Calculated properties

Calculations on hexagonal TiSi (space group P6<sub>3</sub>/mmc) with DFT-r2SCAN yield a mass density of 4.249 g cm⁻³, an average distance from each atom to its closest neighbor of 2.655 angstrom, an a of 2.876 angstrom, a lattice parameter c of 8.287 angstrom and a ⟨d⟩ from the Si site to its 6 NNs of 2.655 angstrom. In experiments on TiSi (FeB type, Pnma), the density is 4.34 g/cm³. Calculations on triclinic Zn<sub>5</sub>CdS<sub>2</sub>Se<sub>4</sub> (space group P1) with DFT-PBEsol yield a m<sub>h</sub>* (harmonic average over directions) of 0.253 m₀, a polycrystalline shear modulus in the Voigt-Reuss-Hill approximation of 27.35 GPa, a VRH-averaged elastic modulus E of 72.14 GPa, a Voigt-Reuss-Hill Poisson ratio ν<sub>VRH</sub> of 0.319 and a longitudinal sound velocity v<sub>l</sub> (polycrystalline) of 4.482 km/s. With AM05, we obtain for CaHgI2 (space group #166) ((11-20)-plane biaxial strain: +4.5%, cell clamped out of plane) a calculated band gap of 3.49 eV. With PET-MAD-S 1.6+D3(BJ) (machine-learned potential), we obtain for tetragonal Ag<sub>2</sub>CdPbS<sub>4</sub> (space group I-42m) a lowest Γ-point phonon frequency excluding acoustic modes (imaginary reported as negative) of 30.72 1/cm. Calculations on tetragonal VMoN (space group P4/nmm) with optB88-vdW yield a mean atomic volume of 11.2 Å^3/atom. With DFT-PBEsol, we obtain for rhombohedral BeCd<sub>2</sub>Zn<sub>2</sub>Te<sub>5</sub> (space group R3m) an effective mass of electrons of 0.09 m₀. Calculations on tetragonal BaAg<sub>2</sub>Pb<sub>2</sub> (space group I4/mmm) with r2SCAN-L yield a ΔH<sub>f</sub> of -0.30 eV per atom. Calculations on monoclinic ordered MoSe<sub>0.5</sub>Te<sub>1.5</sub> (space group Pm) (+1.5% uniaxial strain along [100]) with rVV10 yield a mean atomic volume of 25.8 Å^3/atom. Calculations on trigonal KTlS (space group P3m1) with DFT-PBEsol yield an effective mass of electrons of 0.28 m₀. With DFT-HSE06, we obtain for monoclinic ordered ZnS<sub>0.25</sub>Se<sub>0.75</sub> (space group Cm) (-1.5% biaxial strain in the (001) plane) a calculated band gap of 2.58 eV. Calculations on W3Ta (space group Pmm2) with SevenNet-0 (machine-learned potential) yield a ΔH<sub>f</sub> of -0.18 eV per atom. Calculations on triclinic CdAlGaSe<sub>3</sub>Te (space group P1) (-1.5% biaxial strain in the (100) plane) with r2SCAN+SOC yield a mean atomic volume of 27.4 Å^3/atom. Calculations on Cd2Mg3ZnTe6 (space group P1) with r2SCAN0 yield a calculated minimum direct energy gap of 3.394 eV. Calculations on monoclinic Ti<sub>5</sub>Al<sub>2</sub> (space group C2/m) (at 3 GPa) with PET-OMAD-S (machine-learned potential) yield a lowest Γ-point phonon frequency excluding acoustic modes (imaginary reported as negative) of 164.0 1/cm. Calculations on Nb4ZnAlN2 (space group P-6m2) with PET-OMat-S (machine-learned potential) (remark: doubtful: it relaxed to a cell whose proportions differ from the given one's by over 8%) yield a ΔH<sub>f</sub> of -0.61 eV per atom. With DFT-HSE06, we obtain for rhombohedral La<sub>6</sub>MoSe<sub>12</sub> (space group R-3) a mean atomic volume of 29.8 Å^3/atom.